{"compound": "Ni substituting for Cu at the Σ5 (310)[001] symmetric tilt grain boundary in θ-CuAl2", "system": "1.1 solute atoms per nm²", "method": "r2SCAN", "remark": "may include another fault beside the boundary", "minimum Ni-Al internuclear distance [angstrom]": 2.32, "minimum Ni-Cu internuclear distance [angstrom]": 2.37, "Bader charge qB of the Ni impurity [e]": -3.03, "normal expansion relative to the clean grain boundary [angstrom]": -0.02}
{"compound": "Ni at the Σ5 (310)[001] symmetric tilt grain boundary of Al (fcc)", "system": "interstitial dopant, areal concentration 0.99×10¹⁸ m⁻²", "method": "r2SCAN", "minimum Ni-Al internuclear distance [angstrom]": 2.38, "normal expansion relative to the clean grain boundary [angstrom]": 0.05}